Q: What does r²SCAN give for TiMn3S6 [#146]?
A: The heat of formation is -1.07 eV per atom.

Q: What does r²SCAN give for FeEuOSe [#129]?
A: The computed band gap of the insulating spin channel is 2.06 eV.